First-principles data

Ag1 Li1 Se4 Tl2 (I-4) / r2SCAN+rVV10 shifted to the HSE06 gap / no(589 nm): 3.71 / n (E ∥ c, λ = 589 nm): 3.56